First-principles data

We ran RPBE on r2SCAN geometries on Cu substituted at the Nb position in non-crystalline NbN (avg. over sites) (remark: not checked against measurements; a learned potential made the glass; some hops differ from the host atom's; some hops end in hardly any well; only 2 sites gave a value; sites were chosen for an easy hop of the host's atom) and found that its activation energy of the vacancy hop relative to Nb's own (barrier difference less binding) is -2.09 eV. When Al substituted at the Nb position in non-crystalline Ni60Nb40 (avg. over sites) is calculated with RPBE on r2SCAN geometries (remark: the same calculation in r2SCAN missed its lab check; a learned potential made the glass; only 2 sites gave a value; sites were chosen for an easy hop of the host's atom), the activation energy of the vacancy hop relative to Nb's own (barrier difference less binding) is -0.33 eV. We ran PBEsol on r2SCAN geometries on Ir substituted at the Nb position in non-crystalline NbN (avg. over sites) (remark: not checked against measurements; a learned potential made the glass; some hops differ from the host atom's; some hops end in hardly any well; some hops don't start from their lowest state; sites were chosen for an easy hop of the host's atom) and found that its activation energy of the vacancy hop relative to Nb's own (barrier difference less binding) is -0.23 eV.